Simulation summary

triclinic Cu₂AgBaCl₆ (P-1); r2SCAN+U+rVV10; number of electrons in occupied 4d states per Ag atom 9.7; mean energy of the filled silver 4d states measured from the Fermi level -2.53 eV; number of electrons in occupied 5p states per Ba atom 6.0; mean energy of the filled barium 5p states measured from the Fermi level -11.99 eV; number of electrons in occupied 3d states per Cu atom 9.7; mean energy of the filled copper 3d states measured from the Fermi level -2.19 eV
orthorhombic CeCsSiS₄ (Pnma); r2SCAN+rVV10; number of electrons in occupied 5p states per Cs atom 6.0; cesium 5p band centre (filled states only, valence band top at zero) -8.84 eV; number of electrons in occupied 5d states per Ce atom 1.7; number of electrons in occupied 4f states per Ce atom 1.2; cerium 4f band centre (filled states only, valence band top at zero) -0.34 eV; number of electrons in occupied 3p states per Si atom 2.2
hexagonal CuPdLa (P-6m2); r²SCAN; number of electrons in occupied 3d states per Cu atom 9.7; mean energy of the filled copper 3d states measured from the Fermi level -2.98 eV
triclinic MgFe₄P₄O₁₆ (P1); r2SCAN+U; number of electrons in occupied 3d states per Fe atom 5.9; iron 3d band centre (filled states only, valence band top at zero) -4.98 eV; number of electrons in occupied 3p states per P atom 1.0; phosphorus 3p band centre (filled states only, valence band top at zero) -6.59 eV; number of electrons in occupied 2p states per O atom 5.1; oxygen 2p band centre (filled states only, valence band top at zero) -4.41 eV
NiRh5Zn4 (P4/mmm); r²SCAN; number of electrons in occupied 3d states per Ni atom 8.6; mean energy of the filled nickel 3d states measured from the Fermi level -2.35 eV; number of electrons in occupied 4d states per Rh atom 8.6; mean energy of the filled rhodium 4d states measured from the Fermi level -2.13 eV; number of electrons in occupied 3d states per Zn atom 10; mean energy of the filled zinc 3d states measured from the Fermi level -6.77 eV
monoclinic NaKRbBP₂ (C2/m); r2SCAN+rVV10; number of electrons in occupied 4p states per Rb atom 6.0; rubidium 4p band centre (filled states only, valence band top at zero) -11.64 eV; number of electrons in occupied 3p states per K atom 6.0; potassium 3p band centre (filled states only, valence band top at zero) -14.05 eV; number of electrons in occupied 2p states per B atom 2.5; number of electrons in occupied 3p states per P atom 4.2
tetragonal Ni₆GeAs (P4/mmm); r²SCAN; number of electrons in occupied 3d states per Ni atom 8.9; mean energy of the filled nickel 3d states measured from the Fermi level -2.18 eV; number of electrons in occupied 4s states per Ge atom 1.5; mean energy of the filled germanium 4s states measured from the Fermi level -10.19 eV; number of electrons in occupied 4p states per Ge atom 3.1; mean energy of the filled germanium 4p states measured from the Fermi level -5.19 eV
monoclinic VNb₂Ti₆ (C2/m); r²SCAN; number of electrons in occupied 3d states per Ti atom 2.9; mean energy of the filled titanium 3d states measured from the Fermi level -1.18 eV; number of electrons in occupied 4d states per Nb atom 4.5; mean energy of the filled niobium 4d states measured from the Fermi level -1.59 eV; number of electrons in occupied 3d states per V atom 3.9; mean energy of the filled vanadium 3d states measured from the Fermi level -1.38 eV
orthorhombic PtSr₃Sb₂ (Pnma); r2SCAN+rVV10; number of electrons in occupied 5d states per Pt atom 9.4; platinum 5d band centre (filled states only, valence band top at zero) -2.96 eV; number of electrons in occupied 5s states per Sb atom 1.7; antimony 5s band centre (filled states only, valence band top at zero) -9.30 eV; number of electrons in occupied 5p states per Sb atom 4.6; antimony 5p band centre (filled states only, valence band top at zero) -2.29 eV
monoclinic InMg₂Ge (P2₁/m); r²SCAN; number of electrons in occupied 4p states per Ge atom 3.8; mean energy of the filled germanium 4p states measured from the Fermi level -2.90 eV
tetragonal Pu₃ScK₄O₁₂ (I4/m); r2SCAN+U; number of electrons in occupied 5f states per Pu atom 4.7; plutonium 5f band centre (filled states only, valence band top at zero) -1.96 eV; number of electrons in occupied 2p states per O atom 4.7; oxygen 2p band centre (filled states only, valence band top at zero) -2.39 eV
Cs3Ag2CaCl9 (P-3m1); r2SCAN+rVV10; number of electrons in occupied 5p states per Cs atom 6.0; mean energy of the filled cesium 5p states measured from the Fermi level -6.74 eV; number of electrons in occupied 4d states per Ag atom 9.5; mean energy of the filled silver 4d states measured from the Fermi level -3.50 eV; number of electrons in occupied 3p states per Cl atom 5.6; mean energy of the filled chlorine 3p states measured from the Fermi level -2.17 eV